Simulation summary

4H-SiC, pair made of a Si antisite on the C site and vanadium replacing Si, 4H polytype, charge -1, spin 1, on the quasi-cubic site of C and the quasi-cubic site of Si, about C3v symmetry, nucleus: V with 4 C at 2.00 to 2.42 Å and 4 Si at 2.28 to 2.65 Å, part of the defect and with the most spin / HSE06 hybrid DFT (remark: transition-metal guests' couplings missed their lab check; the orbital term is left out, and may be large) / principal ⁵¹V hyperfine value (smallest in size): 22.2 MHz / principal ⁵¹V hyperfine value (middle in size): -95.9 MHz / principal ⁵¹V hyperfine value (largest in size): -95.9 MHz / core-polarization part of the isotropic ⁵¹V hyperfine coupling: -209 MHz